Crystal, Symmetry, Case, Method, Remark, Result
Fe3CuBi2Sb2Te4, P1, "m/n superlattice, m = 2, n = 2", SevenNet-0 (machine-learned potential), not the ground state; doubtful: it relaxed to a cell whose proportions differ from the given one's by over 8%, shear modulus (Hill average) 5.47 GPa; Young's modulus (Hill average) 15.15 GPa; Poisson's ratio (Hill average) 0.386; longitudinal speed of sound in a polycrystal 2.182 km/s; transverse speed of sound in a polycrystal 0.940 km/s; elastic Debye temperature 100.2 K
ScAlTe2, P-3m1, "m/n superlattice, m = 4, n = 4", DFT-HSE06, -, calculated band gap 0.00 eV
chromium phosphide (CrP), P63/mmc, -, DFT-HSE06, -, calculated band gap 0.00 eV
In2Cu5Ir5, P2/m, "m/n superlattice, m = 1, n = 1", DFT-r2SCAN, -, mean distance from Cu to its 12 nearest neighbours 2.724 Å; mean distance from Ir to its 12 nearest neighbours 2.722 Å
La4MgAgPb2, P4/mmm, 3 + 3 superlattice, DFT-r2SCAN, -, density of states within about 0.4 eV of the Fermi level 0.829 states/eV per atom
TiPdSi, Pnma, -, DFT-PBEsol, -, formation energy -0.93 eV/atom
NaCaSb, F-43m, -, DFT (LDA), -, hole mass (harmonic mean over directions) 1.880 m_e
PbS2, Pnnm, -, rSCAN, -, onset of strong absorption (10 per μm) 1.424 eV; reflectance at 589 nm 27.15 %; refractive index at 589 nm 3.041; extinction coefficient at 589 nm 0.607; refractive index at 193 nm 1.618; extinction coefficient at 193 nm 1.518